Computed values

compound & symmetry & method & mean density of states in a window of roughly ±0.2 eV centred on E$_{F}$ [states/eV per atom] & mean Fermi velocity ⟨v$_{F}$⟩ [10⁵ m/s] & spin polarisation in the vicinity of the Fermi level [%] & maximum local spin moment [μB] & M$_{orb}$ for the most magnetic atomic species [μB] & G$_{VRH}$ [GPa] \\
\hline
VIrCoNi & Pmmm, No. 47 & PBEsol & 0.642 & 2.901 & -29.52 & 0.720 & 0.048 & 157.8 \\